At the HSE06 hybrid DFT level, Hf on the Ti site in TiTa6W (Pm-3) (substituted fraction x = 1/4) shows a density of states N(E) averaged over approximately E_F ± 0.4 eV of 0.633 states/eV per atom.

At the GGA-PBEsol level, Al7GaN4P4 (P1) (remark: doubtful: it relaxed to a cell whose proportions differ from the given one's by over 8%) shows a computed bandgap of 0.12 eV.

At the BEEF-vdW level, Ir on the vanadium site in CV2 (P-3m1) (substituted fraction x = 1/18) (remark: doubtful: it includes the strain energy of another functional's geometry) shows a ΔE_sub of 0.83 eV.

At the GGA-PBEsol level, La2PtCuGe4 (C2) shows a density of states N(E) averaged over approximately E_F ± 0.4 eV of 0.355 states/eV per atom.

At the DFT-LDA level, a sheet of CaOCl shows an ionization potential (IP) of 7.78 eV.

At the r2SCAN meta-GGA level, Cd on the Au site in Lu2Au2In (P4/mbm) (substituted fraction x = 1/12) shows a cell length a of 7.796 Å, a c-axis lattice parameter of 3.665 Å, a mean dopant–neighbour distance over the 9 closest atoms of 3.030 Å and a relative variation of the volume per atom of 0.799 %.

At the N12 level, the neutral Ni vacancy (site 2 of 4) in TaFe2Ni9 (P4/mmm) (48-site supercell, all Δμ = 0 relative to the elemental phases) (remark: doubtful: it includes the strain energy of another functional's geometry) shows a defect formation energy of 1.97 eV.

At the GGA-PBEsol level, Au on the Pt site (site 1 of 4) in RuPt9Pd2 (P4/mmm) (substituted fraction x = 1/18) shows a ΔE_sub of 0.64 eV.

At the rev-vdW-DF2 level, SnSeS (Pc) shows an E_f of -0.33 eV atom⁻¹.

At the r2SCAN meta-GGA level, a (110) slab of AgSbTe2 (silver antimony telluride) (Fd-3m) (12.0 Å slab) shows a computed minimum vertical band gap of 0.747 eV.

According to r2SCAN+rVV10, the (10-10) surface of RhB (P63/mmc) (11.6 Å film) has a work function of 4.45 eV.

At the GGA-PBEsol level, Cu2Fe3Al3 (Immm) shows a cell length a of 2.788 Å, a unit cell dimension b of 4.064 Å, a c-axis lattice parameter of 16.48 Å, a ρ of 6.679 g/cm3, a nearest-neighbor distance averaged over all atoms of 2.454 Å and an average distance between Cu and its 14 nearest neighbours of 2.654 Å.

According to OFR2, Zr6CO2 (P-31m) (remark: doubtful: it includes the strain energy of another functional's geometry) has an E_f of -1.49 eV atom⁻¹.

At the HSE06 hybrid DFT level, Bi on the Ge site in Mo3Ge2Si4 (I4/mmm) (doped with 25% bismuth) shows a density of states N(E) averaged over approximately E_F ± 0.4 eV of 0.158 states/eV per atom.

At the TASK level, PdBr3 (C2/m) shows a density of states N(E) averaged over approximately E_F ± 0.2 eV of 0.980 states/eV per atom.

At the GGA-PBEsol level, a (110) slab of B2 AgCd (7.0 Å slab) (remark: doubtful: the cells may differ in a second way, such as a distortion that only some of them made, so their differences needn't come from the stated change) shows a work function of 4.43 eV.

At the MACE-MPA-0 (machine-learned potential) level, Hf8B5C3 (I4/mmm) shows a polycrystalline shear modulus in the Voigt-Reuss-Hill approximation of 114.3 GPa, a VRH Young's modulus of 286.7 GPa, a highest Gamma-point phonon wavenumber of the calculated cell of 532.4 cm⁻¹, an alloy formation enthalpy from the Fm-3m parent compounds HfC and HfB of 45.42 meV atom⁻¹, a Poisson's ratio (Voigt–Reuss–Hill average) of 0.254 and a v_L (polycrystal) of 5.488 km s⁻¹.

According to r2SCAN meta-GGA, a (101) film of MgTi2Ir2 (thickness: approx. 11 Å, indexing: ordered cell, substitution: Rh for outermost Ir) has a work function of 3.71 eV.

At the HSE06 hybrid DFT level, Li on the Zn site in NbIrZn (P-62m) (substituted fraction x = 1/9) (remark: doubtful: the cell isn't fully relaxed) shows a ΔE_sub of 0.65 eV.

According to r2SCAN meta-GGA, Mn substituting for Fe in Cs2RbFeF6 (Fm-3m) (1 in 4) has a net spin magnetization integrated over the cell of 19 Bohr magnetons and a maximum atom-resolved spin moment of 4.266 Bohr magnetons.

At the GFN1-xTB (tight binding) level, CuAgCdI4 (C2) shows an average electron effective mass of 0.43 m_0.

At the r2SCAN+rVV10 level, a sheet of FeNb2S6 (C2/m) (2 layers thick) shows a magnetic moment of 0.28 μB/atom.

According to SevenNet-0 (machine-learned potential), Mn on the Co site (site 2 of 2) in FeCo2NiSe6 (R3) (substituted fraction x = 1/6) has a ΔE_sub of -0.11 eV.

According to r2SCAN+SOC, a (001) slab of Ca8Mg2Rh (C2/m) (13.4 Å slab) has a density of states N(E) averaged over approximately E_F ± 0.2 eV of 0.898 states/eV per atom.

According to r2SCAN+rVV10, the neutral Nb vacancy in Ta2NbRh2Co7 (P4mm) (48-site supercell, all Δμ = 0 relative to the elemental phases) has a defect formation energy of 4.29 eV.

At the PET-OMat-S+D3(BJ) (machine-learned potential) level, Sc on the Sn site in stannite-type CZTSe (substituted fraction x = 1/4) shows a ΔE_sub of -2.40 eV.

At the PET-MAD-S 1.6+D3(BJ) (machine-learned potential) level, a (10-10) slab of Ti2Si (P6_3/mmc) (3.8 Å slab) shows an E_surf of 2.61 J/m2.

At the DFT-LDA level, a neutral Al antisite on the As site (site 4 of 5) in Ga2Al2BAs5 (Cm) (30-atom host supercell) shows a computed E_gap (HOMO-LUMO) of 0.000 eV.

According to EAM (force field), a (11-20) slab of Ni2CuAl4 (R3m) (4.1 Å slab) has an E_surf of 1.40 J/m2.

According to r2SCAN meta-GGA, Ta on the Ti site in MAX-phase Ti2GaN (substituted fraction x = 1/16) has a ΔE_sub of 1.13 eV.

According to GGA-PBEsol, KRbAl2As2O (P-1) (remark: doubtful) has a hole effective mass m_h* harmonically averaged over directions of 0.429 m_0.

According to PET-MAD-S 1.6 (machine-learned potential), Au3AgSn3 (R-3) has a stiffness matrix element C44 of 8.87 GPa, a Poisson's ratio (Voigt–Reuss–Hill average) of 0.441, a v_L (polycrystal) of 2.678 km s⁻¹, a polycrystalline transverse sound velocity of 0.870 km s⁻¹ and a Debye temperature Θ_D from the average sound velocity of 102.6 K.